HSE06+D3(BJ) run on H5AsCl2 (space group Imm2, orthorhombic) finished: lowest ω_opt(Γ) (< 0 if imaginary) = 33.27 cm^-1
PET-OMat-S (machine-learned potential) run on In3Ga2AlP6 (space group Pm, monoclinic) finished: lowest ω_opt(Γ) (< 0 if imaginary) = 54.37 cm^-1